Computed values

* normal spinel magnesium orthostannate, neutral hydrogen interstitial (H_i), calculated in a cell of 28 atoms: DFT-PBEsol largest atomic shift in the host crystal 0.269 Å
* Mo2Hf2C3 [R3m], neutral boron interstitial (B_i), calculated in a cell of 28 atoms: DFT-PBE largest atomic shift in the host crystal 0.151 Å
* NbTaPdS6 [Cm], neutral tantalum self-interstitial (Ta_i), calculated in a cell of 27 atoms: PBE+D3(BJ) largest atomic shift in the host crystal 0.145 Å
* NbTa3N4O4 [Cm], neutral tantalum self-interstitial (Ta_i), calculated in a cell of 36 atoms: DFT (r2SCAN) largest atomic shift in the host crystal 0.426 Å
* titanium(IV) oxide-II [Pbcn], neutral helium interstitial (He_i), calculated in a cell of 24 atoms: DFT (r2SCAN) largest atomic shift in the host crystal 0.088 Å
* BiBaNa [P31m], neutral sodium self-interstitial (Na_i), calculated in a cell of 27 atoms: DFT-PBEsol largest atomic shift in the host crystal 0.515 Å
* Hf2GeSiO8 [I-4], neutral oxygen vacancy (V_O) (next to 1 Ge), calculated in a cell of 24 atoms: DFT-PBEsol largest atomic shift in the host crystal 0.345 Å
* Mg4BaSi3 [P4/mmm], neutral magnesium self-interstitial (Mg_i), calculated in a cell of 32 atoms: DFT-PBE largest atomic shift in the host crystal 0.119 Å
* hcp Cu [P63/mmc], neutral N interstitial, under +2% of biaxial strain in the (0001) plane, 36-atom cell: DFT-PBEsol largest atomic shift in the host crystal 0.117 Å
* Na6Cl5I [Cmmm], neutral Li interstitial, 24-atom cell: DFT-PBEsol largest atomic shift in the host crystal 0.522 Å
* Na4SnO4 [P-1], neutral O vacancy (site 3 of 4), 36-atom cell: DFT-PBEsol largest atomic shift in the host crystal 0.567 Å
* Ga8Se5S3 [Cm], neutral sulfur self-interstitial (S_i), calculated in a cell of 32 atoms: PBE+D3(BJ) largest atomic shift in the host crystal 0.810 Å
* Ga2BP3 [Cc], neutral phosphorus vacancy (V_P) (site 1 of 3), calculated in a cell of 36 atoms: DFT (LDA) largest atomic shift in the host crystal 0.565 Å
* In3ScN4 [Pm-3m], neutral scandium self-interstitial (Sc_i), calculated in a cell of 32 atoms: DFT-PBEsol largest atomic shift in the host crystal 2.070 Å
* 2H-MoSe2 [P63/mmc], neutral Se interstitial, 24-atom cell: PBE+D3(BJ) largest atomic shift in the host crystal 0.305 Å
* OsPtO4 [Cmmm], neutral O interstitial, 24-atom cell: DFT-PBE largest atomic shift in the host crystal 0.588 Å
* manganese thiophosphate [C2/m], neutral sulfur vacancy (V_S) (site 1 of 2), calculated in a cell of 30 atoms: rev-vdW-DF2 largest atomic shift in the host crystal 0.305 Å
* chalcopyrite magnesium silicon arsenide [I-42d], neutral silicon self-interstitial (Si_i), calculated in a cell of 32 atoms: DFT (r2SCAN) largest atomic shift in the host crystal 0.713 Å
* AlHf [P4/mmm], neutral hydrogen interstitial (H_i), calculated in a cell of 32 atoms: DFT (r2SCAN) largest atomic shift in the host crystal 0.061 Å
* Cu2InGaO4 [P-3m1], neutral O vacancy (next to 1 Cu), 32-atom cell: DFT-PBEsol largest atomic shift in the host crystal 0.294 Å
* nickel hexathiohypodiphosphate [C2/m], neutral sulfur vacancy (V_S) (site 1 of 2), calculated in a cell of 30 atoms: rVV10 largest atomic shift in the host crystal 0.314 Å
* Al [Fm-3m], neutral N interstitial, 27-atom cell: DFT-PBE largest atomic shift in the host crystal 0.120 Å
* Si3C [P-4m2], neutral Si vacancy (next to 2 C), 32-atom cell: DFT (r2SCAN) largest atomic shift in the host crystal 0.498 Å
* lithium bisulfide [Ama2], neutral lithium self-interstitial (Li_i), calculated in a cell of 48 atoms: DFT-PBEsol largest atomic shift in the host crystal 0.611 Å
* MgV2O6 [Amm2], neutral O vacancy (2-fold site), 36-atom cell: DFT-PBEsol largest atomic shift in the host crystal 0.485 Å
* PtPdTe4 [P2/m], neutral Pt interstitial, 24-atom cell: DFT-PBEsol largest atomic shift in the host crystal 2.477 Å
* Ga3Al2P4As [Cm], neutral H interstitial, 30-atom cell: DFT-PBEsol largest atomic shift in the host crystal 0.932 Å
* GeSi8C3 [Cm], neutral silicon vacancy (V_Si) (site 4 of 8), calculated in a cell of 36 atoms: DFT-PBE largest atomic shift in the host crystal 1.903 Å
* AlGa2As3 [Cm], neutral oxygen interstitial (O_i), calculated in a cell of 30 atoms: DFT-PBEsol largest atomic shift in the host crystal 0.477 Å
* BiLi2SbO6 [R3], neutral antimony self-interstitial (Sb_i), calculated in a cell of 40 atoms: DFT-PBEsol largest atomic shift in the host crystal 3.072 Å
* PtZn2 [Fm-3m], neutral B interstitial, 24-atom cell: DFT (r2SCAN) largest atomic shift in the host crystal 2.542 Å
* In7As6Sb [I-4m2], neutral copper interstitial (Cu_i), calculated in a cell of 28 atoms: DFT (r2SCAN) largest atomic shift in the host crystal 0.164 Å